Computed values

ZrVO2Cl2 in Pmm2 by r2SCAN+U+rVV10 → mean spins with what they induce (V) 3 μB
OsU₃Cs₂O₁₂ in R3̄m by r²SCAN → electrons per atom (filled shells, Cs 5p) 5.9, band centre from the Fermi level (filled shells, Cs 5p) -8.48 eV, electrons per atom (filled shells, U 6d) 1.6, band centre from the Fermi level (filled shells, U 6d) -4.91 eV, electrons per atom (filled shells, U 5f) 2.5, band centre from the Fermi level (filled shells, U 5f) -3.21 eV
SnAuPd₃ in C2/c by r²SCAN → plasma frequency 5.82 eV, rms Fermi velocity 7.54 ×10⁵ m/s, resistivity times mean free path 11.5 ×10⁻¹⁶ Ω m², lowest plasma frequency 5.20 eV, highest plasma frequency 6.51 eV, resistivity times mean free path along best axis 9.65 ×10⁻¹⁶ Ω m²
Li13P4N10Br3 in Fm-3m by r²SCAN → mean Bader charge (Li) 0.89 e, mean Bader charge (P) 3.51 e, mean Bader charge (N) -2.29 e, mean Bader charge (Br) -0.92 e
AgAu6Zn5 in Cmmm by r²SCAN → states at the Fermi level 0.23 per eV per atom
Cs₂PoI₄ in I4/mmm by r2SCAN+rVV10 → field gradient Vzz (I) 46.6 ×10²¹ V/m², field gradient's asymmetry (I) 0.11, quadrupole coupling size (I) 776 MHz, highest NQR line (I) 232 MHz
ZrTiMn in Imma by r²SCAN → bulk modulus 86 GPa
PtRuBa₂P in P4/nmm, recoil-free γ-ray resonance absorption by ruthenium-99 by r2SCAN+rVV10 → isomer shift against Ru metal (Ru) -0.44 mm/s, quadrupole coupling (Ru) 0.05 mm/s, field gradient Vzz (Ru) 0.68 ×10²¹ V/m², field gradient's asymmetry (Ru) 0.00
CdPt₆Zr in P4/mmm by r²SCAN → reflectance (450 nm) 67 %, reflectance (550 nm) 61 %, reflectance (633 nm) 59 %, reflectance (650 nm) 58 %
Sr2ScO3Cl in P4/nmm by r²SCAN → mean Bader basin volume (Sr) 17.2 Å³, mean Bader basin volume (Sc) 8.4 Å³, mean Bader basin volume (O) 15.4 Å³, mean Bader basin volume (Cl) 28.5 Å³
Zr4ZnC2S in P-6m2 by r²SCAN → nearest neighbours (Zr–C) 2.31 Å, nearest neighbours (Zr–S) 2.68 Å, nearest neighbours (Zr–Zn) 3.01 Å
CuScSi₃ in P2/m by r²SCAN → bulk modulus 112 GPa
Mo3Al2C in P4132 by r²SCAN → colour CIELAB (L*) 77, colour CIELAB (a*) 4, colour CIELAB (b*) 4, colour CIELAB (C*) 6
MnAgSeF₂ in P4/mmm by r²SCAN → unscreened plasma energy of free electrons 4.33 eV, least unscreened plasma energy over polarisations 2.75 eV, lowest plasmon 2.17 eV, width of clear window above plasmon 0.92 eV, plasmonic quality −ε1/ε2 at 633 nm 1.0, sunlight absorbed by an opaque piece 49 %
MoNi2Si3 in Pmc21 by r²SCAN → states at the Fermi level 0.21 per eV per atom
Zn₂PtSc in Fm3̄m by r²SCAN → interband ε2 (3 eV) 9.3, interband ε2 (5 eV) 14